{"formula": "SnGeS2", "sg": "P21/m", "xc": "rev-vdW-DF2", "volume [Å^3/atom]": 22.9}
{"formula": "ZrNiP", "sg": "P-6m2", "xc": "PBEsol", "volume [Å^3/atom]": 14.4}
{"formula": "Ba2EuPt2", "sg": "P-3m1, No. 164", "xc": "PBE", "volume [Å^3/atom]": 37.8}
{"formula": "BeF6LuRb", "sg": "P2_1/m, No. 11", "xc": "r2SCAN", "volume [Å^3/atom]": 13.3}